Calculations on a Zn atom (bonded to 4 O at 1.90 to 2.14 Å) in amorphous Ga-Zn-O with Ga:Zn = 1:5 (pristine, quenched model 6) with HSE06 on r2SCAN geometries (remark: such values missed their lab check; a learned potential made the glass) yield an electric quadrupole interaction constant C_Q(⁶⁷Zn) of 25.3 MHz. Calculations on a Zn atom (bonded to 4 O; 3.43 Å from the defect) at interstitial H (charge -1; as H on metal; nearest metals Zn at 1.7 Å, In at 1.9 Å, Zn at 2.8 Å, Zn at 3.0 Å and Zn at 3.4 Å) in amorphous In-Zn-O with In:Zn = 2:1 with LAK on r2SCAN geometries (remark: such values missed their lab check; a learned potential made the glass; usually not the lowest form at this charge; includes a lasting rearrangement of the glass) yield an electric quadrupole interaction constant C_Q(⁶⁷Zn) of 14.3 MHz.